Task: estimate the HSE06 result for Sn on Ti's site in rutile TiO2 (space group P42/mnm).
Answer: lower end of the stable charge-state range 0.00 e

Q: What does DD-RSH-CAM give for a Mo-on-Hf substitution (Mo_Hf) in zircon-type hafnium silicate (remark: a further charge may be stable; the carriers may be the host's own; a charge may not be stable)?
A: The lower end of the stable charge-state range is -4 e.

Task: estimate the HSE06 result for an interstitial Ru atom (Ru_i) in zinc-blende cadmium sulfide (space group F-43m, No. 216) (remark: a lower state may be missing; a further charge may be stable; this method missed its lab check).
Answer: lower end of the stable charge-state range 0.00 e

Q: What does DD-RSH-CAM give for an interstitial Ti atom (Ti_i) in magnesium oxide (space group Fm-3m, No. 225) (remark: a lower state may be missing; a further charge may be stable; this method missed its lab check)?
A: The lower end of the stable charge-state range is 0.00 e.